{"compound": "amorphous form of InGaZnO4", "system": "Ga atom (bonded to 5 O; to 6 O without the defect; 2.13 Å from the defect) at an O vacancy (charge +2; the missing O was bonded to 2 In and 1 Ga; nearest metals Ga at 2.1 Å, In at 2.5 Å, In at 2.5 Å, Ga at 2.6 Å and Ga at 3.3 Å)", "method": "r²SCAN", "remark": "not checked against measurements; a learned potential made the glass; without the cell's charged background, about 0.2 eV higher per unit of positive charge; with the core hole its sign may differ", "initial-state Ga 1s binding-energy shift (relative to its element's mean in the defect-free film) [eV]": 0.03, "initial-state Ga 1s binding-energy shift (relative to the same atom without the defect) [eV]": 0.47}